Crystal	Case	Functional	Sphere-integrated magnetic moment on the MoCl fragment after 15.91 fs [Bohr magnetons]	Sphere-integrated magnetic moment on the MoCl fragment after 33.62 fs [Bohr magnetons]	Sphere-integrated magnetic moment on the MoCl fragment after 53.78 fs [Bohr magnetons]	Sphere-integrated magnetic moment on the MoCl fragment after 76.45 fs [Bohr magnetons]	Sphere-integrated magnetic moment on the MoCl fragment after 105.03 fs [Bohr magnetons]	Sphere-integrated magnetic moment on the MoCl fragment after 135.85 fs [Bohr magnetons]
initially adsorbate-free Mo(100) slab with Cl added at an areal density of 5.1 nm⁻²	recoil ejection of MoCl from the surface, MoCl kicked as a unit along the outward surface normal, shared ligands included, bound by 9 Mo-Mo and 1 Cl-Mo bonds, Mo 2.12 Å below the topmost atom, 0.79 nm² supercell, T = 0 K, one 8.187 eV recoil trajectory	r2SCAN molecular dynamics	0.00	2.46	3.11	3.49	3.82	3.90